{"compound": "CaScHf2N4", "space_group": "P63/mmc", "method": "r2SCAN", "formation energy [eV/atom]": -1.96}
{"compound": "La2Pd3O9", "space_group": "I23", "method": "r2SCAN", "formation energy [eV/atom]": -1.70}
{"compound": "Ba2PbUO6", "space_group": "P21/c", "method": "r2SCAN", "formation energy [eV/atom]": -2.92}
{"compound": "Sr8Zn15PdO24", "space_group": "Pmm2", "system": "nonmagnetic calculation", "method": "HSE06", "formation energy [eV/atom]": -1.84}
{"compound": "NaTl (sodium thallide)", "space_group": "P4/mmm", "method": "r2SCAN", "formation energy [eV/atom]": -0.12, "expt.": "NaTl (Fd-3m): formation enthalpy -33.08 kJ/mol (298 K)"}
{"compound": "TiB31CN31", "space_group": "R3m", "method": "r2SCAN", "formation energy [eV/atom]": -1.20}
{"compound": "MgZr3C2N2", "space_group": "P4/mmm", "method": "r2SCAN", "formation energy [eV/atom]": -1.22}
{"compound": "ThMnAs2", "space_group": "P-3m1", "method": "r2SCAN", "formation energy [eV/atom]": -0.88}